{"compound": "In2Zn4Zr3(001) surface", "space_group": "C2/m", "system": "14.7 Å film", "method": "MACE-MPA-0 (machine-learned potential)", "specific surface energy [J/m2]": 1.09}
{"compound": "TiHf3S8", "space_group": "R-3m", "system": "2D sheet, 3 layers", "method": "HSE06+D3", "computed E_g (direct) [eV]": 1.470}
{"compound": "ZnCd2S2Te", "space_group": "Cm", "method": "HISS+SOC", "computed E_g (direct) [eV]": 1.736}
{"compound": "AlGa5InAs7", "space_group": "Cm", "system": "S(As) center (site 7 of 7), 1 in 21", "method": "DFT-r2SCAN", "a [angstrom]": 13.45, "b [angstrom]": 4.061, "c [angstrom]": 12.17, "mean dopant-site bond length (CN = 4) [angstrom]": 2.491, "change in average atomic volume [%]": 0.426}
{"compound": "Co2FeSi", "space_group": "Fm-3m", "system": "Al substituting for Co, 1 in 16", "method": "DFT-r2SCAN", "electronic DOS in a window of about ±0.4 eV centered on the Fermi energy [states/eV per atom]": 0.463, "spin polarisation in the vicinity of the Fermi level [%]": -40.01, "M_tot per cell [μ_B]": 46.43, "largest local magnetic moment (spin contribution) [μ_B]": 3.115}
{"compound": "NiSeS", "system": "N(S) center in a sheet, 12.5% N", "method": "DFT-HSE06", "remark": "doubtful: the run may have ended in a false, metastable or unconverged electronic or spin state", "electronic DOS in a window of about ±0.4 eV centered on the Fermi energy [states/eV per atom]": 0.307}
{"compound": "NiIrSi4", "space_group": "R-3m", "method": "DFT-PBEsol", "electronic DOS in a window of about ±0.2 eV centered on the Fermi energy [states/eV per atom]": 0.222}
{"compound": "MnPbTeO6", "space_group": "P312", "system": "(11-20) surface, 5.1 Å film", "method": "PBEsol+SOC", "remark": "not the ground state; doubtful: it includes the strain energy of another functional's geometry", "specific surface energy [J/m2]": 1.00}
{"compound": "Fe2CaBa3O9", "space_group": "P-3m1", "method": "HISS", "computed maximum gap around the Fermi energy [eV]": 2.748, "computed energy gap between occupied and unoccupied states [eV]": 2.748, "largest local magnetic moment (spin contribution) [μ_B]": 2.869}
{"compound": "VIr3", "space_group": "Pm-3m", "system": "W substituting for Ir, 1 in 24", "method": "DFT-PBEsol", "electronic DOS in a window of about ±0.4 eV centered on the Fermi energy [states/eV per atom]": 0.685}
{"compound": "Cs2Cd2AsBi", "space_group": "P4mm", "method": "vdW-DF2", "electronic DOS in a window of about ±0.4 eV centered on the Fermi energy [states/eV per atom]": 0.127}
{"compound": "TiMg4SiO8", "space_group": "C2/m", "system": "Al(Si) center, 1 in 4", "method": "DD-PBE0", "remark": "doubtful: the run may have ended in a false, metastable or unconverged electronic or spin state", "computed maximum gap around the Fermi energy [eV]": 4.559, "computed energy gap between occupied and unoccupied states [eV]": 0.000, "largest local magnetic moment (spin contribution) [μ_B]": 0.198}
{"compound": "Ti2CoS4(001) surface", "space_group": "C2/m", "system": "10.2 Å film", "method": "r2SCAN+rVV10", "specific surface energy [J/m2]": 1.92}
{"compound": "Al4GaY5", "space_group": "P4/mmm", "method": "DFT-r2SCAN", "volume [Å³/atom]": 23.2}
{"compound": "Zn4KP3", "space_group": "R-3m", "system": "Se(P) center (6-fold site), 1 in 12", "method": "DFT-HSE06", "remark": "doubtful: it includes the strain energy of another functional's geometry", "ΔE_sub [eV]": -0.02}
{"compound": "AlPt5(010) surface", "space_group": "Cmmm", "system": "11.7 Å film", "method": "DFT-HSE06", "remark": "doubtful: it includes the strain energy of another functional's geometry", "specific surface energy [J/m2]": 1.82}